Calculated properties

The (010) surface of CuHgO2 [C2/m] (9.0 Å film) was studied in DFT (r2SCAN), where its net magnetic moment equals 0.08 μB per atom. InSbSTe2 [No. 1] was studied in HSE06+D3(BJ), where its calculated widest gap near the Fermi level equals 0.574 eV and its calculated gap between filled and empty levels equals 0.574 eV. Within HISS, the Tl2ZnF4(100) surface [No. 139] (4.1 Å thin film) is found to have a calculated band gap of 6.02 eV. the VMo4(0001) surface [No. 166] (13.4 Å thin film) was studied in DFT-PBEsol, where its density of states within about 0.2 eV of the Fermi level equals 0.866 states/eV per atom. ordered Hf0.5Zr0.5NiGe [No. 31] was studied in DFT (r2SCAN), where its formation energy equals -0.81 eV per atom. Within PET-OMAD-S (machine-learned potential), a neutral Zn-on-Sn antisite defect (ZnSn) in ordered Ba0.5Sr0.5ZnSn [No. 164] (supercell size: 24 atoms, reference: pure elements) is found to have a formation energy of 1.33 eV. A neutral S-on-Se antisite in YAgSSe [Cmm2] (32-atom cell, from the pure elements) was studied in DFT-PBEsol, where its formation energy equals -0.29 eV. A neutral Ni vacancy defect (VNi) in filled beta-Mn-type Mo3Ni2N (supercell size: 24 atoms, reference: pure elements) was studied in BEEF-vdW (remark: doubtful: it includes the strain energy of another functional's geometry), where its formation energy equals 2.40 eV. Within Stillinger-Weber (force field), the (100) surface of CdSe [Pmmn] (10.8 Å film) is found to have a surface energy of 0.61 J/m². Within DFT (r2SCAN), Fe5Pt4Ni [Pmmm] (remark: doubtful: it includes the strain energy of another functional's geometry) is found to have a formation energy of -0.27 eV per atom. Within vdW-DF-cx, the (100) surface of Fe4Pt3Pd2 [C2/m] (8.0 Å film) (remark: doubtful) is found to have a spin polarisation near the Fermi level of -69.87 %. Within optB88-vdW, a Sb substitutional on Bi (SbBi) in Pd9CuBi2 [No. 123] (1/4 substitution) is found to have a density of states within about 0.4 eV of the Fermi level of 0.672 states/eV per atom. the Ta2WN3(11-20) surface [No. 187] (7.3 Å thin film) was studied in DFT-PBEsol, where its surface energy equals 2.76 J/m². Within r2SCAN+rVV10, a neutral Cd vacancy defect (VCd) in CdMnBr4 [No. 166] (24-atom host supercell) (remark: doubtful: the moment doesn't fit the electron count, so bands are partly filled on this k-mesh) is found to have a net spin moment of the cell of 21.12 μB and a largest spin moment on one atom of 4.487 μB. Within DFT-PBEsol, a Mn substitutional on Zn (MnZn) in kesterite-type CZGS (1/5 substitution) is found to have a substitution energy of 0.64 eV. Within DFT-PBEsol, the RbSrSb(101) surface [No. 129] (9.3 Å thin film) is found to have an electron affinity of 1.79 eV. Within DFT-PBEsol, MgPdAu6 [No. 139] (remark: without LO-TO splitting) is found to have a highest zone-center phonon frequency of 258 cm⁻¹. Within DFT (r2SCAN), a (10-10)-oriented surface of dihafnium nitride (Hf2N) [No. 164] (13.9 Å thin film) is found to have a mean distance to the nearest neighbour of 2.214 Å, a distance between the film's outermost nuclei of 12.62 Å and a shortest distance between two atoms of 2.100 Å. BaYAgSSe2 [No. 63] was studied in hybrid DFT (HSE06), where its lattice constant a equals 4.238 Å, its lattice constant b equals 14.05 Å, its lattice constant c equals 10.48 Å, its density equals 5.577 g/cm³, its mean distance to the nearest neighbour equals 2.717 Å and its mean distance from Y to its 6 nearest neighbours equals 2.881 Å. Within optB88-vdW, a Si substitutional on As (SiAs) (site 3 of 3) in ScAs3S6 [No. 11] (1/12 substitution) (remark: doubtful: it includes the strain energy of another functional's geometry) is found to have a substitution energy of -0.17 eV. A neutral Te-on-Se antisite in K2PbSeTe [P21/m] (40-atom cell, from the pure elements) was studied in hybrid DFT (HSE06) (remark: doubtful: it includes the strain energy of another functional's geometry), where its formation energy equals 0.45 eV. MgTiPd14 [P4/mmm] was studied in DFT (r2SCAN), where its lattice constant a equals 5.535 Å and its lattice constant c equals 7.829 Å. Within DFT (LDA), a 2D sheet of In3Ga3Se4Te2 [No. 8] (1 monolayer) is found to have a mean electron effective mass of 0.15 electron masses. Within r2SCAN+SOC, a neutral Zn vacancy defect (VZn) (site 2 of 2) in HgZn2S3 [No. 146] (supercell size: 24 atoms, reference: pure elements) is found to have a formation energy of 4.12 eV. Within hybrid DFT (HSE06), Ag6AsPO8 [No. 146] (remark: doubtful) is found to have a formation energy of -0.96 eV per atom. A neutral Zr vacancy defect (VZr) in vacancy-ordered double perovskite rubidium hexachlorozirconate [No. 225] (supercell size: 36 atoms, reference: pure elements) was studied in DFT-PBEsol (remark: doubtful: the cell isn't fully relaxed), where its formation energy equals 13.95 eV. Within DFT (r2SCAN), a neutral In-on-Ga antisite defect (InGa) (site 2 of 2) in ordered Sc0.2In0.4Ga0.4N [No. 8] (30-atom host supercell) is found to have a mean outward shift of the defect site's first shell of neighbours of 0.166 Å and a largest shift of a host atom of 0.186 Å. MoSCl3 [No. 2] was studied in N12, where its largest spin moment on one atom equals 0.793 μB. Within PET-MAD-S 1.6+D3(BJ) (machine-learned potential), the Al2BP2As(100) surface [No. 119] (7.3 Å thin film) is found to have a surface energy of 1.03 J/m². A Ge substitutional on Al (GeAl) (site 1 of 2) in Ga2AlAs3 [No. 146] (1/8 substitution) was studied in hybrid DFT (HSE06), where its calculated widest gap near the Fermi level equals 1.324 eV and its calculated gap between filled and empty levels equals 0.000 eV. The (100) surface of Mg2SnSiAs4 [I-4] (6.0 Å film) was studied in hybrid DFT (HSE06), where its calculated band gap equals 1.57 eV. NaAgGaBO4 [No. 82] was studied in DFT-PBEsol, where its density equals 5.246 g/cm³, its mean distance to the nearest neighbour equals 1.745 Å, its lattice constant a equals 4.838 Å, its lattice constant c equals 7.449 Å, its mean distance from Ag to its 4 nearest neighbours equals 2.378 Å and its mean distance from Na to its 4 nearest neighbours equals 2.265 Å.